1. MgNi2Sn2 in Pmmn, No. 59: Ziman's formula (on r2SCAN's electron-phonon coupling, with PBEsol's spin-orbit correction) (1/ρ)(dρ/dT) of the phonon-limited resistivity at 300 K in r2SCAN with any SOC correction 0.355 % per K
2. Ta6C3N in R3, No. 146: Ziman's formula (on r2SCAN's electron-phonon coupling, with PBEsol's spin-orbit correction) (1/ρ)(dρ/dT) of the phonon-limited resistivity at 300 K in r2SCAN with any SOC correction 0.402 % per K
3. Hf4CN3 in R-3m, No. 166: Ziman's formula (on r2SCAN's electron-phonon coupling, with PBEsol's spin-orbit correction) (1/ρ)(dρ/dT) of the phonon-limited resistivity at 300 K in r2SCAN with any SOC correction 0.418 % per K
4. Na2Au3Ge in R-3m, No. 166: Ziman's formula (on r2SCAN's electron-phonon coupling, with PBEsol's spin-orbit correction) (1/ρ)(dρ/dT) of the phonon-limited resistivity at 300 K in r2SCAN with any SOC correction 0.344 % per K
5. Hf4N5 in I4/m: Ziman's formula (on r2SCAN's electron-phonon coupling, with PBEsol's spin-orbit correction) (1/ρ)(dρ/dT) of the phonon-limited resistivity at 300 K in r2SCAN with any SOC correction 0.408 % per K
6. HfZr4N5 in I4/m: Ziman's formula (on r2SCAN's electron-phonon coupling, with PBEsol's spin-orbit correction) (1/ρ)(dρ/dT) of the phonon-limited resistivity at 300 K in r2SCAN with any SOC correction 0.419 % per K
7. TiTaTc2 in Fm-3m, No. 225: Ziman's formula (on r2SCAN's electron-phonon coupling, with PBEsol's spin-orbit correction) (1/ρ)(dρ/dT) of the phonon-limited resistivity at 300 K in r2SCAN with any SOC correction 0.384 % per K
8. Zr6Tc5Au in Immm, No. 71: Ziman's formula (on r2SCAN's electron-phonon coupling, with PBEsol's spin-orbit correction) (1/ρ)(dρ/dT) of the phonon-limited resistivity at 300 K in r2SCAN with any SOC correction 0.367 % per K
9. Ta4GaC2 in Cmcm, No. 63: Ziman's formula (on r2SCAN's electron-phonon coupling, with PBEsol's spin-orbit correction) (1/ρ)(dρ/dT) of the phonon-limited resistivity at 300 K in r2SCAN with any SOC correction 0.389 % per K
10. Ti2WGe2 in P4/mbm, spin-orbit: if heavy: Ziman's formula (on r2SCAN's electron-phonon coupling, with PBEsol's spin-orbit correction) (1/ρ)(dρ/dT) of the phonon-limited resistivity at 300 K in r2SCAN with any SOC correction 0.373 % per K
11. Y2Hf2N3 in R-3m, No. 166, spin-orbit: if heavy: Ziman's formula (on r2SCAN's electron-phonon coupling, with PBEsol's spin-orbit correction) (1/ρ)(dρ/dT) of the phonon-limited resistivity at 300 K in r2SCAN with any SOC correction 0.410 % per K
12. WAl in P4/nmm, No. 129: Ziman's formula (on r2SCAN's electron-phonon coupling, with PBEsol's spin-orbit correction) (1/ρ)(dρ/dT) of the phonon-limited resistivity at 300 K in r2SCAN with any SOC correction 0.382 % per K